Calculated properties

Compound, Space group, Case, Functional, Remark, Result
BaSnZnSb2, Cc, -, DFT-PBEsol, -, electronic DOS in a window of about ±0.4 eV centered on the Fermi energy 0.201 states/eV per atom
Sc4Rh2AuCu, "R-3m, No. 166", "substitutional Co on the Cu site (Co_{Cu}), 1 of 4 replaced", DFT-r2SCAN, -, electronic DOS in a window of about ±0.4 eV centered on the Fermi energy 0.579 states/eV per atom
Ca4Bi2Sb, "I-42d, No. 122", "substitutional Cd on the Bi site (Cd_{Bi}), 1 of 8 replaced", DFT-r2SCAN, -, electronic DOS in a window of about ±0.4 eV centered on the Fermi energy 0.393 states/eV per atom
YbB2, P6/mmm, -, DFT-HSE06, -, electronic DOS in a window of about ±0.4 eV centered on the Fermi energy 0.227 states/eV per atom
Co7Ni2, "P-31m, No. 162", "neutral Ni on the Co site (Ni_{Co}) (next to 6 Co and 6 Ni), 27-site supercell", DFT-HSE06, "doubtful: the cells may be in different spin or electronic states, so their differences needn't come from the stated change", electronic DOS in a window of about ±0.4 eV centered on the Fermi energy 0.286 states/eV per atom; spin polarisation near the Fermi level -47.54 %; total spin magnetic moment of the cell 44.81 μ_B; largest atomic spin magnetic moment 2.132 μ_B
Sc2RuZn4, "P4/nmm, No. 129", "substitutional Zr on the Sc site (Zr_{Sc}) (10-fold site), 1 of 8 replaced", DFT-r2SCAN, -, electronic DOS in a window of about ±0.4 eV centered on the Fermi energy 0.287 states/eV per atom
LaScZn2, "P4/mmm, No. 123", -, DFT-HSE06, -, electronic DOS in a window of about ±0.4 eV centered on the Fermi energy 0.727 states/eV per atom
In7N6As, "P1, No. 1", "neutral N-site vacancy (V_{N}) (site 3 of 6), 28-site supercell", DFT-HSE06, -, electronic DOS in a window of about ±0.4 eV centered on the Fermi energy 0.128 states/eV per atom
Y4InSe3, "I4/mmm, No. 139", "substitutional P on the Se site (P_{Se}) (site 2 of 2), 1 of 15 replaced", DFT-HSE06, -, electronic DOS in a window of about ±0.4 eV centered on the Fermi energy 0.240 states/eV per atom
RhPt2Al4, "C2/m, No. 12", -, DFT-HSE06, -, electronic DOS in a window of about ±0.4 eV centered on the Fermi energy 0.124 states/eV per atom
FeNiSe4, "C2/m, No. 12", -, rVV10, -, electronic DOS in a window of about ±0.4 eV centered on the Fermi energy 0.718 states/eV per atom; spin polarisation near the Fermi level -39.75 %; largest atomic spin magnetic moment 1.482 μ_B
ZrTi2N3, "C2/m, No. 12", -, AM05, -, electronic DOS in a window of about ±0.4 eV centered on the Fermi energy 0.409 states/eV per atom
Sc4RhPd2Au, "R-3m, No. 166", "neutral Rh-site vacancy (V_{Rh}), 32-site supercell", DFT-HSE06, -, electronic DOS in a window of about ±0.4 eV centered on the Fermi energy 0.489 states/eV per atom
TaAu5, "Amm2, No. 38", -, DFT-PBEsol, -, electronic DOS in a window of about ±0.4 eV centered on the Fermi energy 0.497 states/eV per atom
ScCu4ZnAl2, P4/mmm, "Cd substituting for Al (8-fold site), 1 in 8", DFT-r2SCAN, -, electronic DOS in a window of about ±0.4 eV centered on the Fermi energy 0.351 states/eV per atom
ZrCoZnIn, F-43m, "neutral In-on-Zn antisite, 32-atom cell", DFT-PBEsol, -, electronic DOS in a window of about ±0.4 eV centered on the Fermi energy 0.379 states/eV per atom
RuO2, Pa-3, "As substituting for O, 1 in 16", r²SCAN+rVV10, -, electronic DOS in a window of about ±0.4 eV centered on the Fermi energy 0.562 states/eV per atom
La2Rh3ZnSi4, "P-4m2, No. 115", "neutral Zn-site vacancy (V_{Zn}), 40-site supercell", DFT-PBEsol, -, electronic DOS in a window of about ±0.4 eV centered on the Fermi energy 0.639 states/eV per atom
Rh2PtIn, "P4/mmm, No. 123", "substitutional Cd on the In site (Cd_{In}), 1 of 8 replaced", DFT-HSE06, -, electronic DOS in a window of about ±0.4 eV centered on the Fermi energy 0.537 states/eV per atom
Ca3LaSn12, "P4/mmm, No. 123", -, AM05, -, electronic DOS in a window of about ±0.4 eV centered on the Fermi energy 0.461 states/eV per atom
Zr4Nb2C3N3, C2/m, "W substituting for Zr, 1 in 12", HSE03, -, electronic DOS in a window of about ±0.4 eV centered on the Fermi energy 0.229 states/eV per atom
Co3PtAl4, "P4/mmm, No. 123", "substitutional Ge on the Al site (Ge_{Al}), 1 of 16 replaced", DFT-HSE06, -, electronic DOS in a window of about ±0.4 eV centered on the Fermi energy 0.230 states/eV per atom
Ca8Y, "I4/mmm, No. 139", "neutral O interstitial (O_{i}), 27-site supercell", DFT-PBEsol, -, electronic DOS in a window of about ±0.4 eV centered on the Fermi energy 1.281 states/eV per atom
MgAg6Al, P-6m2, "neutral N interstitial, 24-atom cell", DFT-r2SCAN, -, electronic DOS in a window of about ±0.4 eV centered on the Fermi energy 0.264 states/eV per atom